DFT results

Task: estimate the sX-LDA result for a (100)-oriented film of Cd3Zn2S5 (thickness ≈ 8 Å, indexed as {110} in the underlying cubic cell, Se substituted for the outermost S).
Answer: electron affinity 4.10 eV

Q: What does MS2 give for a two-dimensional structure of HfSn2Se6 in P-31m (thickness 1 layer)?
A: The electron affinity is 5.64 eV.

Q: What does DFT (LDA) give for the Ba5Sb4 (0 0 1) surface in Cmce (film 13.5 angstroms in thickness)?
A: The electron affinity is 1.45 eV.

Q: What does DFT-PBEsol give for the KSnH (1 0 0) surface in Ama2 (film 11.7 angstroms in thickness)?
A: The electron affinity is 2.67 eV.

Task: estimate the rVV10 result for a sheet of ZrOTe in P4/nmm (2 layers).
Answer: electron affinity 4.68 eV

Task: estimate the HISS result for the BaZnTiSe4 (1 0 0) surface in P4/nbm (film 16.3 angstroms in thickness).
Answer: electron affinity 3.71 eV

Task: estimate the DFT-HSE06 result for the (100) surface of Ga4AlSb5 in I-4 (14.5 Å film).
Answer: electron affinity 3.98 eV

Task: estimate the TPSS result for the KAuC2 (1 1 0) surface in P4/mmm (film 12.0 angstroms in thickness).
Answer: electron affinity 2.75 eV

Q: What does SCAN+rVV10 give for a (10-10)-oriented film of BaO (roughly 8 Å in thickness, outermost Ba sites occupied by Sr)?
A: The electron affinity is 1.42 eV.

Task: estimate the PBEsol+D3 result for the (010) surface of CdHg2Te3 in Cc (6.9 Å film).
Answer: electron affinity 3.84 eV

Q: What does MS2 give for a sheet of Nb2Mo2O11 in R-3m (2 layers)?
A: The electron affinity is 6.33 eV.

Q: What does DFT-HSE06 give for the (110) surface of CaZnP in C2/m (3.7 Å film)?
A: The electron affinity is 3.09 eV.

Task: estimate the DFT-HSE06 result for the YScIn2N4 (1 1 0) surface in P4mm (film 11.7 angstroms in thickness).
Answer: electron affinity 2.59 eV

Task: estimate the HSE12s result for the BaO4 (1 0 0) surface in C2/c (film 4.9 angstroms in thickness) (remark: doubtful: this k-mesh is coarse for a metal).
Answer: electron affinity 4.34 eV

Q: What does DFT-PBEsol give for the CdAl4As4Se (11-20) surface in R3m (film 4.0 angstroms in thickness)?
A: The electron affinity is 3.67 eV.

Task: estimate the DFT-r2SCAN result for the KAuCdS2 (0 1 0) surface in P2/c (film 16.0 angstroms in thickness).
Answer: electron affinity 2.66 eV

Task: estimate the r²SCAN+rVV10 result for the (010) surface of Ca2MnO4 in Pbam (4.6 Å film).
Answer: electron affinity 2.71 eV

Q: What does TASK give for a two-dimensional structure of Al2Se5 in C2/m (thickness 1 layer)?
A: The electron affinity is 3.46 eV.

Task: estimate the DFT-HSE06 result for a two-dimensional structure of ThNI.
Answer: electron affinity 2.71 eV

Q: What does r²SCAN+D4 give for the (100) surface of CdZn2SSe2 in I-4m2 (8.0 Å film)?
A: The electron affinity is 3.80 eV.

Q: What does DFT-HSE06 give for the Cs2NiBr5 (1 0 0) surface in I4mm (film 18.8 angstroms in thickness)?
A: The electron affinity is 5.82 eV.

Task: estimate the HISS result for a two-dimensional structure of CdI2.
Answer: electron affinity 3.54 eV

Q: What does DFT-r2SCAN give for the Ag2ClBr (0 1 0) surface in Fmm2 (film 11.8 angstroms in thickness)?
A: The electron affinity is 4.26 eV.

Q: What does HSEsol give for a two-dimensional structure of MnPdO4?
A: The electron affinity is 6.23 eV.

Q: What does vdW-DF2 give for a two-dimensional structure of Zr2Sn2S7Se in Pm (thickness 1 layer) (remark: doubtful)?
A: The electron affinity is 6.43 eV.

Task: estimate the DFT-r2SCAN result for a (110)-oriented film of CdO (roughly 11 Å in thickness, outermost Cd sites occupied by Mg).
Answer: electron affinity 4.01 eV

Q: What does DFT-HSE06 give for the Pb2Cd2SnSe5 (11-20) surface in R-3m (film 6.3 angstroms in thickness)?
A: The electron affinity is 4.34 eV.

Task: estimate the HISS result for a two-dimensional structure of Ca2MnI6.
Answer: electron affinity 2.56 eV

Q: What does vdW-DF2 give for the SrCaTi2O6 (1 0 0) surface in I-42m (film 10.8 angstroms in thickness)?
A: The electron affinity is 3.85 eV.

Task: estimate the DFT-PBEsol result for the Na2AgAsS4 (1 0 0) surface in I-4 (film 10.5 angstroms in thickness).
Answer: electron affinity 4.22 eV

Task: estimate the rVV10 result for a sheet of Y2GeCl2 in R-3m (1 layer).
Answer: electron affinity 4.27 eV

Q: What does DFT-PBEsol give for the Na2TlPO4 (1 0 0) surface in I-42m (film 5.6 angstroms in thickness)?
A: The electron affinity is 2.29 eV.